HfZrNi2Si4 [#99], under 6 GPa
functional: HSE06 hybrid DFT
calculated bandgap energy: 0.00 eV

LiBeP [#194]
functional: HSE06 hybrid DFT
calculated bandgap energy: 2.19 eV

Al4SiGeS10 [#1]
functional: HSE06 hybrid DFT
calculated bandgap energy: 3.19 eV

CrGeF4 [#15], under 3 GPa
functional: HSE06 hybrid DFT
calculated bandgap energy: 3.04 eV